Calculated properties

DFT-PBEsol gives Mn2Fe3Co2 [#107] (remark: doubtful) a net moment of 0.72 μB per atom.

PET-OMat-S (machine-learned potential) gives Ti2CoIrGe2 [#26] a shear modulus (Hill average) of 69.08 GPa, a Young's modulus (Hill average) of 182.7 GPa, a Poisson's ratio (Hill average) of 0.322, a longitudinal speed of sound in a polycrystal of 5.330 km/s, a transverse speed of sound in a polycrystal of 2.730 km/s and an elastic Debye temperature of 371.7 K.